Computed values

Li4Ag2ZnSi (R3m)
functional: MACE-MPA-0 (machine-learned potential)
remark: without LO-TO splitting
highest optical phonon frequency at Γ: 376 1/cm

Pt8GeSi3 (P2/m)
functional: DFT-PBEsol
remark: without LO-TO splitting
highest optical phonon frequency at Γ: 379 1/cm